{"compound": "reaction Hf(N(CH3)2)3Cp(NH)* + H* → Hf(N(CH3)2)2Cp(NH)* + HN(CH3)2* on Hf/N-terminated HfN(100)", "method": "RPBE//rev-vdW-DF2", "remark": "this method puts whole depositions too far uphill", "reaction energy (each species adsorbed separately) [eV]": -0.19}
{"compound": "monoclinic HfO2", "space_group": "P21/c", "system": "complex formed by substitutional Sc on the Hf site and Cu in an interstitial position (Sc_{Hf}–Cu_{i}), +1 charge state, S = 1/2, symmetry close to C1", "method": "DD-PBE0 on HSE06 geometries", "net spin on all the Cu atoms [electrons]": 0.63, "net spin on all the Hf atoms [electrons]": 0.00, "net spin on all the O atoms [electrons]": 0.38, "net spin on all the Sc atoms [electrons]": -0.01}